We ran LAK on r²SCAN geometries on heavily sulfur-doped β-Ga2O3 (C2/m) with dopants occupying 2.78% of the oxygen sites (1.6×10²¹ atoms/cm³) (periodic array of neutral dopants, site beside 3 Ga (1 of them tetrahedral), at the undoped r2SCAN lattice, no spin-orbit coupling) (remark: not checked against measurements) and found that its shift of the conduction band edge on doping (aligned at the host's cores) is 0.147 eV, its spectral weight kept by the conduction band edge is 97 % and its share of the conduction band edge on S is 1.5 %.